DFT results

NaHg2IO6 in R-3, rhombohedral
functional: hybrid DFT (HSE06)
calculated E_gap: 2.1 eV

RbCu2SnCl8 in P-1, triclinic
functional: hybrid DFT (HSE06)
calculated E_gap: 1.0 eV

LiCSO3F3 in P2_1/c, monoclinic
functional: hybrid DFT (HSE06)
calculated E_gap: 8.7 eV

RbAg2OsBr8 in P-1
functional: hybrid DFT (HSE06)
calculated E_gap: 0.2 eV